the gas-phase ion-pair formation e⁻ + Si2H4 → SiH2⁺ + SiH2⁻ + e⁻, parent molecule: disilene; CCSD(T)//ωB97X-D3(BJ) (remark: not checked against measurements); 0 K thermochemical threshold energy: 10.60 eV
a-Al₂O₃/a-Si₃N₄ stack, O atom (bonded to 3 Al at 1.80 to 1.87 Å; 4.6 Å into the amorphous Al2O3 from the interface) in a stack; DFT-HSE06 (remark: one small model of the interface); ground-state intrinsic atomic orbital (IAO) charge on the oxygen atom: -0.88 e
bare RuAl(110), surface Al atom (bonded to 6 Ru and 3 Al, and to F of the adsorbate; level with the adsorbate-free surface's top heavy atom) beside reacted MoF6 (split into F5Mo (on Al and Ru) and F (on Al and Ru)), coverage 1.00 per nm²; r2SCAN+rVV10 (remark: other products may be lower); minimum bond distance r_min(Al–Ru): 2.48 angstrom; longest Al–Ru bond: 2.80 angstrom; minimum Al–Al bond length: 2.85 angstrom; length of the longest aluminum–aluminum bond: 2.96 angstrom; interatomic distance of the Al-F bond (substrate to adsorbate): 1.76 angstrom
bare (111) face of copper, reaction [C2H5S]* + Ru(EtCp)2 → EtCp* + [C2H5S]Ru(EtCp) (Ru(EtCp)2 = bis(ethylcyclopentadienyl)ruthenium) at a full inhibitor layer of ethanethiol (bound by EtSH → C2H5S* + ½ H2; 6.1 per nm²), 10 Pa gas pressure, 1.48 nm² cell; transition-state theory on optB88-vdW//r2SCAN+rVV10 (remark: not checked against measurements; a higher saddle may lie on the way; a surface atom is drawn up, over an unknown barrier; an inhibitor lifts off the surface, over an unknown barrier; from a constrained structure, not a true saddle; with estimated vibrations); Arrhenius activation energy of the reaction from the adsorbed state at 250 °C: 3.39 eV; log k (base 10, k in s⁻¹) for the surface reaction from the adsorbed state at 250 °C: -18.8; log10 of the probability of reaction per gas-surface collision at 250 °C: -36.1
low-k organosilicate glass (SiCOH) with a 1:3 CH3:Si ratio (Si₃₀C₁₀O₅₅H₃₀ supercell), reaction Si-CH3 + HCl → Si-Cl + CH4 of one molecule with one Si-CH3 bond, one bond selected for low E_TS, r = 1.84 Å, θ(Si–C–X) = 110°/111°/112°, nearest neighbors of attacked Si: 3 O and 1 C, of leaving C: 3 H and 1 Si; r2SCAN on r2SCAN+rVV10 geometries (remark: not checked against measurements; the glass is a bond-switching model); energy of the molecular precursor state relative to the gas-phase molecule plus the empty glass: -0.20 eV
wurtzite GaN with Ca on 16.7% of the cation sites and Hf on 16.7% of the cation sites, (0001) film at +2% biaxial strain, one quasi-random Ga32Ca8Hf8N48 cell; DFT (LDA) (remark: not checked against measurements); lattice parameter a: 3.384 angstrom; c-axis length: 5.123 angstrom
gas-phase dissociative electron attachment e⁻ + SnMe2(OH)2 → SnMe(OH)2 + CH3⁻; ωB97M-V//ωB97X-D3(BJ) (remark: not checked against measurements); 0 K thermochemical threshold energy: 2.85 eV
single water molecule incorporated molecularly or as two hydroxyl groups in amorphous indium gallium zinc oxide (In:Ga:Zn = 5:1:3), at a site beside a void where it rests at charge 0 as two hydroxyls, with O bonded to In at 2.09 Å, In at 2.21 Å, and O bonded to Zn at 2.06 Å, In at 2.16 Å, In at 2.45 Å; HSE06 (relaxed in HSE06) (remark: a learned potential made the glass; not checked against measurements, and a related check on crystals missed; one site in one model; includes a lasting rearrangement of the glass); reaction energy for dissociation of the molecule into two hydroxyls: -1.10 eV
θ-tantalum nitride, migration of the Ti(Ta)–V(Ta) pair, path: the lowest for long-range travel within one plane; RPBE (remark: not checked against measurements); migration barrier: 3.39 eV; activation volume for migration (positive when the barrier increases with pressure): 3.2 Å^3; dE_m/dε for in-plane biaxial strain, (001) plane (ε > 0 in tension): -155 meV/%; lower limit over orientations of the slope of hopping barrier versus tensile strain, uniaxial loading along [100]: -106 meV/%; largest (most positive) strain coefficient of the migration energy among orientations, under uniaxial tension along [100]: 47 meV/%
amorphous Si3N4 with 4.3 NH2 and 4.3 NH per nm², Mo(CO)6 adsorbed on a full inhibitor layer of 2,2,6,6-tetramethyl-3,5-heptanedione (enol) (bound by Hthd + NH2* → C11H19O2* + NH3; 1.7 per nm²), 1.16 nm² cell; HSE06-D3(BJ)//r2SCAN+rVV10 (remark: not checked against measurements; one patch of a glass that a learned potential made; the slab has a lower form); adsorption energy of the intact molecule, negative when bound: -0.45 eV
a Si dangling bond (backed by three N) near the interface of Si3N4 on the polar faces of GaN, 5.1 Å into the amorphous Si3N4 from interface 2, the N face, (000-1), of GaN against Si3N4, total charge 0, reaction: Si• + H2 → Si-H + H; LC-ωPBE (remark: one path at one site in one model; not checked against measurements); initial-state energy, E_IS, with the lone neutral dangling bond and H₂ in the gas phase as the energy zero: 0.41 eV; ΔE_TS vs. DB⁰ + H₂(g): 0.85 eV; energy change from the isolated neutral dangling bond and gaseous H₂ to the final state: 0.61 eV; reaction energy ΔE_r with non-interacting reactants and non-interacting products: 0.42 eV
amorphous Al2O3 with 7.2 OH per nm², reaction [C2H3O2]* + Mo(cht)(CO)3 → [C2H3O2]Mo(cht)(CO)2* + CO (Mo(cht)(CO)3 = tricarbonyl(cycloheptatriene)molybdenum) at a full inhibitor layer of acetic acid (bound by AcOH + OH* → C2H3O2* + H2O; 5.4 per nm²), 1.11 nm² cell; HSE06-D3(BJ)//r2SCAN+rVV10 (remark: not checked against measurements; an unconfirmed saddle; one patch of a glass that a learned potential made; the reference layer relaxed to a lower form; the slab has a lower form); TS energy relative to separated reactants: 1.04 eV; activation barrier relative to the adsorbed state: 1.76 eV
amorphous Na₂Si₂O₅ network, reaction Si-O + H2O → Si-OH + H-O of one molecule with one Si-O bond, one reaction site chosen for a low transition state: 1.57 Å bond, attacked Si 4-fold coordinated by O, leaving O linked to 1 Si and 3 Na, making angles of 119°, 119° and 120° with the bond; transition-state theory on r2SCAN+rVV10 (remark: not checked against measurements; a learned potential made the glass; other bonds change too; the search is unsure in glasses with a metal; includes the molecule's move from another atom, where it may react more easily; the attacked bond doesn't fully break; no tunnelling or back reaction); log10 of the first-order rate constant in s⁻¹ at 400 °C for a molecule adjacent to the bond: 4.2; log10 of the first-order rate constant in s⁻¹ at 900 °C for a molecule adjacent to the bond: 7.9
O-vacancy defect near the interface of an amorphous Al₂O₃ film on amorphous SiO₂, z = 0.6 Å into amorphous Al₂O₃, with z = 0 at interface 1; DFT-HSE06 (remark: one site in one model; a lower structure may be missing; this method missed its lab check); E(+2/0) − E_V, with E_V of amorphous Al₂O₃: 2.65 eV
C at the coincidence interface of Ir(111) with bcc Ta(110), most stable site, one solute atom per 0.77 nm², matched at 6:5 surface cells, rotated by 19.5°, Ta strained by 0.8% and -1.3%; DFT-r2SCAN (remark: an idealized interface, with no sites tried inside the Ta); d_min(C-Ta) at the C solute: 2.05 angstrom; d_min(C-Ir) at the C solute: 2.32 angstrom; Bader charge of solute C: -1.77 e; Voronoi volume of the C solute: 10.2 Å^3
Ru adatom on O-precovered Ru(0001) (9.8 O/nm²), A = 1.02 nm²; r2SCAN+rVV10//rev-vdW-DF2 (remark: the same calculation in rev-vdW-DF2 missed its lab check on clean surfaces; the layer rearranges into a higher form than its reference, and a lower one may exist); formation energy with respect to Ru(s): 2.10 eV; ΔΔE_ads vs. clean surface (positive = weaker binding): 0.73 eV